Computed values

Crystal & Space group & System & Functional & Remark & Result \\
\hline
tetragonal Sc$_4$ZrRh$_5$ & P4/mmm & - & PBEsol & - & density of states within about 0.2 eV of the Fermi level 0.511 states/eV per atom \\
trigonal ordered TaWS$_{3.5}$Te$_{0.5}$ & P3m1 & - & r2SCAN+D3(BJ) & - & lattice constant a 3.287 Å; lattice constant c 25.08 Å \\
monoclinic LaRhGe(010) surface & C2/m & 8.8 Å thick & r2SCAN+SOC & - & surface energy 1.4 J/m2 \\
NbNiAl2 & P4/mmm & (110) surface, 10.1 Å film & r2SCAN+rVV10 & - & density of states within about 0.2 eV of the Fermi level 0.431 states/eV per atom \\
Si2CN4 & Aea2 & Ni substituting for Si, 25% Ni & r2SCAN & - & lattice constant a 5.569 Å; lattice constant b 13.97 Å; lattice constant c 4.957 Å; mean distance from the doped site to its 4 nearest neighbours 1.880 Å; change in volume per atom 3.604 % \\
orthorhombic ordered Pb$_4$SnS$_4$Te$_{0.5}$Se$_{0.5}$ & Amm2 & - & r2SCAN & doubtful: the cell and its end members may not have kept one structure & energy of mixing from Pb4SnS4Se and Pb4SnS4Te in the I4mm structure 6.248 meV/atom \\
orthorhombic YMoO$_3$ & Pnma & - & PET-OMat-S (machine-learned potential) & not the ground state & volume 13 Å³/atom \\
monoclinic Au$_3$O$_4$ & P2$_1$/c & - & r2SCAN+SOC & - & density of states within about 0.4 eV of the Fermi level 0.365 states/eV per atom \\
orthorhombic WRu$_6$Al$_5$ & Cmmm & neutral Al vacancy (site 3 of 3), simulation box of 36 atoms & r2SCAN & - & density of states within about 0.4 eV of the Fermi level 0.630 states/eV per atom \\
Rh2Co5Ni & R3m & - & SevenNet-0 (machine-learned potential) & - & volume 12 Å³/atom \\
rhombohedral Na$_2$PbMnCl$_6$ & R3 & neutral Na vacancy (site 1 of 2), 30-atom cell, chemical potentials of the pure elements & HSE06 & - & formation energy 4.2 eV \\
tetragonal Ba$_2$LiAg$_3$In$_4$ & P$\bar{4}$m2 & - & r2SCAN & - & formation energy -0.4 eV/atom \\
χ-WCo$_3$ & - & Ir atom occupying a W lattice site, 1 out of 6 & PBEsol & - & density of states within about 0.4 eV of the Fermi level 1.012 states/eV per atom; spin polarisation near the Fermi level 1.15 %; net spin moment of the cell 7.116 μB; largest spin moment on one atom 0.491 μB \\
trigonal Ta$_2$NbC$_3$ & P$\bar{3}$m1 & - & HSE12s & - & density of states within about 0.4 eV of the Fermi level 0.253 states/eV per atom \\
orthorhombic BaLaSiGe & Cmc2$_1$ & - & MACE-MPA-0 (machine-learned potential) & - & shear modulus (Hill average) 23.98 GPa; Young's modulus (Hill average) 59.26 GPa; highest zone-centre vibration of the computed cell 222.9 cm⁻¹; energy of mixing from BaLaSi2 and BaLaGe2 in the Cmcm structure 14.82 meV/atom; Poisson's ratio (Hill average) 0.236; longitudinal speed of sound in a polycrystal 3.613 km/s \\
HfSi2 & C2/c & - & HSE12s & - & density of states within about 0.4 eV of the Fermi level 0.221 states/eV per atom \\
tetragonal Ta$_2$NbSi$_2$ & P4/mbm & - & MS-B86bl & - & volume 16 Å³/atom \\
orthorhombic Rb$_3$Na$_6$SbAs$_2$O$_{12}$ & I222 & - & MACE-MPA-0 (machine-learned potential) & - & transverse speed of sound in a polycrystal 2.333 km/s; elastic Debye temperature 300.9 K \\
trigonal Pd$_2$In$_3$ & P$\bar{3}$m1 & Re atom occupying a Pd lattice site, 1 out of 12 & r2SCAN & - & lattice constant a 4.574 Å; lattice constant c 5.527 Å; mean distance from the doped site to its 11 nearest neighbours 2.877 Å; change in volume per atom 0.376 % \\
Ti3Ir2NiAl3 & P-62m & Sn substituting for Al, 1 in 9 & TM & doubtful: it includes the strain energy of another functional's geometry & substitution energy 0.2 eV \\
triclinic KC$_2$N$_5$H$_4$O$_6$ & P1 & - & SevenNet-l3i5+D3(BJ) (machine-learned potential) & doubtful: it relaxed to a cell whose proportions differ from the given one's by over 8%; without LO-TO splitting & highest zone-center phonon frequency 3665 cm-1 \\
tetragonal LaAg$_2$SnGe & I4mm & - & PET-OMAD-S (machine-learned potential) & - & shear modulus (Hill average) 29.72 GPa; Young's modulus (Hill average) 78.91 GPa; elastic constant C11 110.8 GPa; elastic constant C12 53.68 GPa; elastic constant C13 62.20 GPa; elastic constant C33 109.5 GPa \\
tetragonal ordered Na$_2$Cd$_{0.5}$Hg$_{0.5}$SnSe$_4$ & P$\bar{4}$2m & - & LDA & doubtful: it includes the strain energy of another functional's geometry & energy of mixing from Na2HgSnSe4 and Na2CdSnSe4 in the I-42m structure 0.138 meV/atom \\
InGa5P4As2 & C222 & Se substituting for As, 1 in 4 & vdW-DF-cx & doubtful: it includes the strain energy of another functional's geometry & substitution energy 0.4 eV \\